formula, symmetry, system, theory, remark, result
Ir2Ni2Ge3Si, Pm, under biaxial strain of +3% in the (010) plane, PET-MAD-S 1.6 (machine-learned potential), -, atomic volume 14.6 Å3/atom
BeMn3Te4, P-4m2, uniaxial strain ε = +2.25% along [110], SevenNet-l3i5 (machine-learned potential), -, strain energy per atom 1.290 meV per atom; axial stress under uniaxial loading (tensile positive) 0.627 GPa
CsLiIn4Bi2, P3m1, -, optPBE-vdW, doubtful: it includes the strain energy of another functional's geometry, E_f -0.15 eV per atom
YHBrI, P-3m1, -, r2SCAN+D3(BJ), -, B_0 27 GPa
MgSnSe2, P4/nmm, -, PBEsol, doubtful, optical extinction coefficient at a wavelength of 589 nm 2.771
SrRh2O6, P-31m, -, LDA, doubtful: the result may owe much to the strain of another method's geometry, average DOS within approximately ±0.2 eV of the Fermi level 1.225 states/eV per atom
La3Ru2Ga3, C2/m, -, r²SCAN, -, atomic volume 23.5 Å3/atom
RbLiTeBr4Cl2, C2, on the lattice of CsLiTeBr4Cl2, LDA, -, calculated electronic band gap 2.62 eV
IrCu2Ni, I4/mmm, "-2.4% equibiaxial strain in (100), other strain components zero", PBEsol+DMFT, -, calculated electronic band gap 0.00 eV
NiMg3, Pm-3m, -, PET-OMat-S (machine-learned potential), -, longitudinal wave velocity of the polycrystalline aggregate 5.585 km/s; aggregate shear-wave velocity V_S 2.926 km/s; Debye temperature from elastic wave velocities 374.7 K
Mg4La4CdAg3In4, P-43m, -, HSE06, -, calculated electronic band gap 0.00 eV
A15 V3Au, Pm-3n, -, AM05, -, average DOS within approximately ±0.2 eV of the Fermi level 1.788 states/eV per atom